orthorhombic CuSeY2 (space group #63)
functional: LDA
density of states within about 0.2 eV of the Fermi level: 0.656 states/eV per atom

tetragonal FeNi7 (space group #139), neutral H interstitial, supercell size: 32 atoms, chemical potential limit: Ni-rich
functional: PET-OMat-S (machine-learned potential)
defect formation energy: 0.05 eV

orthorhombic PbHfO3 (lead hafnate) (space group #46), neutral Pb-site vacancy, 30-atom supercell, referenced to the pure elements
functional: SevenNet-l3i5 (machine-learned potential)
defect formation energy: 3.15 eV

orthorhombic In2SSe (space group #44), isolated sheet, number of layers: 2
functional: rVV10
electron affinity: 5.05 eV

trigonal C3HfTaV (space group #156), neutral Ta antisite on the vanadium site (site 2 of 2), 48-atom supercell
functional: PBEsol
density of states within about 0.4 eV of the Fermi level: 0.337 states/eV per atom

CoPd, slab model of the (0001) surface, approximately 8 Å thick, {111} in cubic notation, with silver replacing the outermost palladium
functional: HSE06
calculated band gap: 0.00 eV

tetragonal FeLaP2Ru (space group #119), (100) facet, 3.9 Å thick
functional: HSE06
remark: doubtful
density of states within about 0.2 eV of the Fermi level: 0.198 states/eV per atom

tetragonal Br2Cs (space group #139), (110) facet, 6.9 Å thick
functional: SevenNet-0+D3(BJ) (machine-learned potential)
surface energy: 0.11 J/m2